Formula  Space group  Case  Method  Remark  ⁷³Ge isotropic HF parameter a [MHz]  ⁷³Ge axial hyperfine parameter b (defined by A∥ = a + 2b) [MHz]
beta-silicon nitride  P63/m, hexagonal  Ge replacing N (GeN), charge -2, spin 1/2, on the N site with 3 Si at a mean 1.74 Å, about Cs symmetry, nucleus: Ge with 3 Si at 2.19 to 2.22 Å, part of the defect, 2.19 Å from the atom with the most spin  HSE06  this charge is never the stable one; the isotropic part lacks core polarization  2.21  0.21
silicon (Si)  -  Zn on a lattice site adjacent to Ge on a lattice site (ZnSi–GeSi), charge +1, spin 3/2, about C3v symmetry, nucleus: Ge with 3 Si at 2.39 Å and 1 Zn at 2.49 Å, part of the defect, 2.49 Å from the atom with the most spin  HSE06  the ground state is unsure; probably depends on the cell's size; sensitive to the k-mesh; the isotropic part lacks core polarization  -6.86  -4.82
zinc-blende SiGe  F-43m  C on Si's site next to a vacancy of Si, an ordered alloy, charge -1, spin 1/2, about Cs symmetry, nucleus: Ge with 3 Si at 2.41 to 2.44 Å, with the most spin, mean of 2 alike  DD-PBE0 on HSE06 geometries  the ground state is unsure; may be spin-contaminated; the isotropic part lacks core polarization  -125  -10.2
rutile germania  -  vacant O site (VO), charge +1, spin 1/2, about C2v symmetry, nucleus: Ge with 6 O at 1.87 to 1.95 Å, 3.41 Å from the atom with the most spin  HSE06  this charge is never the stable one; the isotropic part lacks core polarization  -33.8  -1.35
germanium (Ge)  -  Ge vacancy (VGe), at the measured lattice, charge -3, spin 1/2, about C1 symmetry, nucleus: Ge with 3 Ge at 2.49 to 2.53 Å, with the most spin  PBEsol on HSE06 geometries  probably depends on the cell's size; sensitive to the k-mesh; the isotropic part lacks core polarization  -122  -4.63
α-quartz SiO2  P3221  Ge on Si's site next to a vacancy of O, charge +1, spin 1/2, about C1 symmetry, nucleus: Ge with 3 O at 1.75 Å, part of the defect and with the most spin  DD-PBE0 on HSE06 geometries  this charge is never the stable one; the isotropic part lacks core polarization  -672  -24.2